Calculated properties

T-phase (P42/nmc) ZrO<sub>2</sub> (110) film with 4 layers of metal ions and vacuum on both sides, indexed on a 3.6 × 3.6 × 5.2 Å cell, with 2 × (O replaced by 2 F) on each face per 26 Å² cell | r²SCAN+rVV10 (remark: not checked against measurements; the film left that phase as it relaxed, and what it became depends on the search) | surface excess stress per side of the slab, parallel to the 5.08 Å cell axis (negative if compressive): -3.39 N/m | surface excess stress per side of the slab, at right angles to the 5.08 Å cell axis (negative if compressive): -5.50 N/m | abs. excess shear stress (per face, along the 5.08 Å cell axis): 0.00 N/m